Computed values

With HISS, we obtain for a near-interface arsenic vacancy in the HfO2/Ga-terminated GaAs(001) stack (7.6 Å deep in GaAs, measured from interface 1 (upper cation-terminated (001) face of GaAs against HfO2), 4 Ga neighbours) (remark: one site in one model; one charge is only metastable; the same calculation in HSE06 missed its lab check) a thermodynamic charge-state transition energy (+2/+1) from the valence band top of GaAs of -0.16 eV. Calculations on a vacant As site near the interface of Al2O3 with As-terminated GaAs(001) (6.5 Å into the GaAs from interface 1, the upper As-terminated (001) face of GaAs against Al2O3, at a site bonded to 4 Ga) with r²SCAN (remark: one site in one model; the defect moves or rebonds away from this site; not converged with the cell's size; the same calculation in HSE06 missed its lab check) yield a thermodynamic charge-state transition energy (-1/-3) from the valence band top of GaAs of 0.50 eV.